r2SCAN ΔSCF run on beta-Ga₂O₃, Al_Ga-Be_Ga complex, charge -1, on the Ga site with 6 O at 1.94 to 2.07 Å and the Ga site with 4 O at 1.84 to 1.87 Å, atom: Al with 6 O at 1.87 to 1.99 Å, part of the defect (remark: such values missed their lab check, which had only other elements) finished: Al 2p core-level binding energy shift relative to substitutional Al on the Ga site in charge state 0 = -0.40 eV, initial-state contribution to the Al 2p core-level shift relative to substitutional Al on the Ga site in charge state 0 = -0.39 eV, final-state contribution to the Al 2p core-level shift relative to Al on the Ga site in charge state 0 = -0.01 eV